[HISS] Hf4NbMoC6 (C2/m) (remark: doubtful: the cell and its end members may not have kept one structure): ΔE_mix vs. P-3m1 Hf2NbC3 and P-3m1 Hf2MoC3 = 5.352 meV/atom